Simulation summary

We ran r2SCAN-L on a neutral Li vacancy (site 2 of 3) in Li5CuO4 [C2/m] (40-atom cell) (remark: doubtful: the k-points may have missed a band edge, or a crossing of bands) and found that its theoretical gap between filled and empty levels is 0.018 eV.
We ran HSE06 on a neutral native hydrogen interstitial (Hᵢ) in RaHN [No. 107] (supercell of 24 atoms) and found that its theoretical gap between filled and empty levels is 0.810 eV, its net spin moment of the cell is 1 μB and its largest spin moment on one atom is 0.236 μB.
When a niobium-for-molybdenum substitution (Nb_Mo) in Ni₂Mo₃O₈ [No. 186] (1/6 substitution) is calculated with PBEsol (remark: doubtful: the moment doesn't fit the electron count, so bands are partly filled on this k-mesh), the theoretical gap between filled and empty levels is 0.000 eV.
We ran HSE12 on a Rb-for-K substitution in Cl₄F₂K₂Ru [C2/m] (1 in 8) and found that its theoretical gap between filled and empty levels is 2.861 eV, its net spin moment of the cell is 8 μB and its largest spin moment on one atom is 1.372 μB.
We ran LDA on ReSi₅N₈ [No. 1] (two widely spaced dopants) and found that its theoretical gap between filled and empty levels is 0.000 eV.
When Sr2Au2PAs [P-6m2] is calculated with HSE06, the theoretical gap between filled and empty levels is 0.000 eV.
We ran HLE17 on Mo substituting for Sr (12-fold site) in Ruddlesden–Popper Sr3Ti2O7 [I4/mmm] (16.7% Mo) and found that its theoretical gap between filled and empty levels is 0.327 eV.
When a neutral Sc vacancy in CaSc2SiN4 [Cmcm] (48-atom cell) is calculated with HISS, the theoretical gap between filled and empty levels is 0.045 eV, the net spin moment of the cell is 3 μB and the largest spin moment on one atom is 0.751 μB.
When a gallium-for-zinc substitution (Ga_Zn) (site 1 of 2) in Sn₃ZnO₄ [No. 38] (1/4 substitution) is calculated with rVV10, the theoretical gap between filled and empty levels is 0.117 eV.
When a neutral missing selenium atom (V_Se) (site 1 of 2) in Pb₈Se₃Te₅ [No. 115] (supercell of 32 atoms) is calculated with rVV10, the theoretical gap between filled and empty levels is 0.000 eV.
When Si substituting for N (site 4 of 5) in Sc3GaN4 [Pmmm] (6.25% Si) is calculated with PBEsol, the theoretical gap between filled and empty levels is 0.000 eV.
We ran AM05 on a neutral missing tellurium atom (V_Te) in SnGe₅Se₅Te [No. 156] (supercell of 48 atoms) and found that its theoretical gap between filled and empty levels is 0.143 eV.
We ran optPBE-vdW on a sulfur-for-arsenic substitution (S_As) (site 2 of 3) in In₈As₃Sb₅ [No. 8] (1/9 substitution) and found that its theoretical gap between filled and empty levels is 0.000 eV.
When a neutral missing gallium atom (V_Ga) in LaGaSe₂ [No. 5] (supercell of 32 atoms) is calculated with PBEsol, the theoretical gap between filled and empty levels is 0.000 eV.
We ran PBEsol on an iridium-for-copper substitution (Ir_Cu) in stannite-type Cu₂ZnGeTe₄ (1/8 substitution) and found that its theoretical gap between filled and empty levels is 0.000 eV.
We ran HSE06 on a neutral arsenic-on-niobium antisite defect (As_Nb) (site 3 of 3) in Ta₂Nb₄As₃P₃ [No. 5] (supercell of 36 atoms) (remark: doubtful: the moment doesn't fit the electron count, so bands are partly filled on this k-mesh) and found that its theoretical gap between filled and empty levels is 0.000 eV, its net spin moment of the cell is 0.503 μB and its largest spin moment on one atom is 0.168 μB.
When a neutral missing indium atom (V_In) (next to 3 As and 1 S) in In₅As₃S₃ [No. 6] (supercell of 33 atoms) is calculated with r2SCAN (remark: doubtful: the moment doesn't fit the electron count, so bands are partly filled on this k-mesh), the theoretical gap between filled and empty levels is 0.000 eV.
When a neutral missing indium atom (V_In) (next to 4 As) in In₄NAs₃ [No. 115] (supercell of 32 atoms) is calculated with HSE06, the theoretical gap between filled and empty levels is 0.000 eV.
When Ga substituting for Zn in Ca3ZnMnO6 [R-3c] (1 in 4) is calculated with HSE06 (remark: not the ground state), the theoretical gap between filled and empty levels is 1.257 eV, the net spin moment of the cell is 11 μB and the largest spin moment on one atom is 2.932 μB.
We ran LDA on Ga₅AlAs₂Sb₄ [No. 6] and found that its theoretical gap between filled and empty levels is 0.016 eV.
When Cu substituting for Ag in Cs4Au3Ag [Pmm2] (1 in 4) is calculated with HSE06, the theoretical gap between filled and empty levels is 0.000 eV.
We ran SG4 on Ga substituting for Zn (site 2 of 2) in HgZnTe2 [P2] (1 in 6) and found that its theoretical gap between filled and empty levels is 0.000 eV.
We ran DD-RSH-CAM on a zinc-for-silicon substitution (Zn_Si) in scheelite-type ZrSiO₄ (1/8 substitution) (remark: doubtful: the k-mesh, or the interpolation on it, may be too coarse) and found that its theoretical gap between filled and empty levels is 0.904 eV.
We ran PBEsol on Fe substituting for Ag in AgAlTe2 [I-42d] (1 in 8) and found that its theoretical gap between filled and empty levels is 0.355 eV.
When an arsenic-for-sulfur substitution (As_S) in MnHgC₄N₄S₄ [No. 82] (1/8 substitution) is calculated with HSE06, the theoretical gap between filled and empty levels is 1.884 eV, the net spin moment of the cell is 11 μB and the largest spin moment on one atom is 4.479 μB.
We ran r2SCAN on a bismuth-for-tin substitution (Bi_Sn) in Pb₂Sn₂Se₃Te [No. 47] (1/8 substitution) and found that its theoretical gap between filled and empty levels is 0.000 eV.
We ran PBEsol on Sn substituting for Al in Ga3AlP3Sb [Amm2] (1 in 4) and found that its theoretical gap between filled and empty levels is 0.000 eV.
We ran HSE06 on a tellurium-for-arsenic substitution (Te_As) (site 4 of 4) in Ga₅Al₂As₄Sb₃ [No. 8] (1/12 substitution) and found that its theoretical gap between filled and empty levels is 0.000 eV.
We ran HSE06+D3(BJ) on a cadmium-for-bismuth substitution (Cd_Bi) in tetradymite-type Bi₂Se₂Te (1/14 substitution) and found that its theoretical gap between filled and empty levels is 0.000 eV.
We ran PBEsol on a neutral In-on-Ga antisite (site 2 of 7) in InGa7As8 [Pm] (32-atom cell) and found that its theoretical gap between filled and empty levels is 0.183 eV.
When In substituting for Zn (next to 4 S) in Mg2Zn2S3Se [R3m] (1 in 8) is calculated with HSE06, the theoretical gap between filled and empty levels is 0.000 eV.
We ran LDA on a silicon-for-arsenic substitution (Si_As) (next to 2 Al and 2 In) in In₄AlPAs₄ [No. 119] (1/12 substitution) and found that its theoretical gap between filled and empty levels is 0.000 eV.